Calculated properties

At the vdW-DF3-opt1 level, a (110)-oriented film of ordered SrMg0.5Zn0.5 (thickness ≈ 14 Å, indices referred to the ordered cell, Hg substituted for the outermost Zn) shows a calculated band gap Eg of 0.00 eV.
At the DFT-LDA level, CuCsSe (space group Cmcm) shows a calculated band gap Eg of 1.44 eV.
According to HISS, CdHgZn3Te5 (space group R3m) has a calculated band gap Eg of 1.48 eV.
According to HSE06 hybrid DFT, the ZnCd2SeTe2(100) surface (space group I-4m2) (thickness t = 11.0 Å) has a calculated band gap Eg of 2.02 eV.
At the HSE06 hybrid DFT level, GaHg2CuTeS3 (space group Cm) shows a calculated band gap Eg of 0.75 eV.
At the HSE12 level, the BiTlLiCs(11-20) surface (space group R3m) (thickness t = 4.9 Å) shows a calculated band gap Eg of 1.57 eV.
At the M06-SX level, NbLiSe3 (space group R-3) shows a calculated band gap Eg of 1.50 eV.
According to HSE06 hybrid DFT, the (100) surface of InGaSSe (space group Pmn21) (5.8 Å film) has a calculated band gap Eg of 1.22 eV.
At the HSE06 hybrid DFT level, the ordered Cd0.5Hg0.5S(100) surface (space group P-4m2) (thickness t = 6.2 Å) shows a calculated band gap Eg of 2.09 eV.
According to r2SCAN+rVV10, the B27-TiB(110) surface (thickness t = 8.1 Å) has a calculated band gap Eg of 0.00 eV. Experimentally, bulk TiB (Pnma) has a band gap of 0 eV (a metal, no gap).
According to r2SCAN+D3(BJ), the Zn3SSeTe(100) surface (space group Imm2) (thickness t = 8.1 Å) has a calculated band gap Eg of 2.01 eV.
At the r2SCAN meta-GGA level, the Al5Pd2Zr(100) surface (space group I4/mmm) (thickness t = 8.2 Å) shows a calculated band gap Eg of 0.00 eV.